According to DFT (r2SCAN), the (10-10) surface of Cu2AuVSe4 [P31] (remark: may be polar) has an E$_{surf}$ of 0.51 J/m2.

According to DFT (r2SCAN), the Cs$_4$Rb$_2$Ti$_2$O$_7$(011) surface [P2$_1$/c, #14] has an E$_{surf}$ of 0.36 J/m2.

At the DFT (r2SCAN) level, the Cs$_2$BaW$_2$O$_8$(100) surface [C2/c, #15] shows an E$_{surf}$ of 0.18 J/m2.

At the DFT (r2SCAN) level, the (110) surface of BaCaIr4 [F-43m] shows an E$_{surf}$ of 1.27 J/m2.

According to DFT (r2SCAN), the CoAlO$_3$(11-20) surface [R3c, #161] (no spin) has an E$_{surf}$ of 2.44 J/m2.

At the DFT (r2SCAN) level, the (10-2) surface of Y3HfInAlSi4 [Pm] shows an E$_{surf}$ of 0.97 J/m2.

At the DFT (r2SCAN) level, the ordered Sn$_{0.3}$Ge$_{0.5}$Si$_{0.2}$O$_2$(100) surface [Cmm2, #35] shows an E$_{surf}$ of 1.13 J/m2.

According to DFT (r2SCAN), the LuTaP$_2$(10-14) surface [P6$_3$/mmc, #194] has an E$_{surf}$ of 1.50 J/m2.

According to r2SCAN+rVV10, the Sb$_2$OSe$_2$(100) surface [C2/m, #12] has an E$_{surf}$ of 0.22 J/m2.

According to DFT-PBEsol, the TiNiSb$_2$(01-12) surface [P-3m1, #164] (no spin) has an E$_{surf}$ of 1.22 J/m2.

According to DFT (r2SCAN), the Co$_4$Pt(100) surface [I4/m, #87] has an E$_{surf}$ of 2.29 J/m2.

At the DFT (r2SCAN) level, the PbU$_2$O$_2$(112) surface [I4/mmm, #139] shows an E$_{surf}$ of 1.04 J/m2.